Computed values

Hole transport in zinc selenate (space group Cmcm, no. 63) was studied in HSE06 with spin–orbit coupling, where its absolute Seebeck coefficient S(T = 900 K) at doping level N = 1e+18 cm⁻³ equals 789 uV/K, its absolute Seebeck coefficient S(T = 900 K) at doping level N = 1e+19 cm⁻³ equals 590 uV/K, its absolute Seebeck coefficient S(T = 900 K) at doping level N = 1e+20 cm⁻³ equals 393 uV/K and its absolute Seebeck coefficient S(T = 900 K) at doping level N = 1e+21 cm⁻³ equals 206 uV/K.
Within r²SCAN with spin–orbit coupling, electrons in FeTa2S6 (space group Cm) (remark: The undoped crystal's own electrons and holes change the coefficient by 10 μV/K or more up to 10¹⁸ per cm³ at 900 K, and the second set's often at heavier doping and lower temperature too. Those values hang on the gap, and on giving electrons and holes the same relaxation time. r2SCAN usually makes a gap too narrow. HSE06 gives these bands a gap of 1.79 eV) is found to have an absolute Seebeck coefficient S(T = 900 K) at doping level N = 1e+18 cm⁻³ of -572 uV/K, an absolute Seebeck coefficient S(T = 900 K) at doping level N = 1e+19 cm⁻³ of -660 uV/K, an absolute Seebeck coefficient S(T = 900 K) at doping level N = 1e+20 cm⁻³ of -466 uV/K and an absolute Seebeck coefficient S(T = 900 K) at doping level N = 1e+21 cm⁻³ of -270 uV/K.